DFT results

1. K$_3$LuBr$_6$ (C2/m), constrained to the K$_3$LaBr$_6$ lattice: r²SCAN lowest Γ-point phonon frequency excluding acoustic modes (imaginary reported as negative) 16.23 cm⁻¹, average ε$_∞$ 2.541, orientationally averaged refractive index in the long-wavelength limit 1.594
2. beta-vanadium pentoxide, [100] axis strained uniaxially by +1.2%: r²SCAN+D3(BJ) lowest Γ-point phonon frequency excluding acoustic modes (imaginary reported as negative) 92.00 cm⁻¹
3. rock salt zinc oxide, [001] axis strained uniaxially by +1%: LDA lowest Γ-point phonon frequency excluding acoustic modes (imaginary reported as negative) 207.6 cm⁻¹
4. chalcostibite copper antimony disulfide: PBEsol lowest Γ-point phonon frequency excluding acoustic modes (imaginary reported as negative) 30.76 cm⁻¹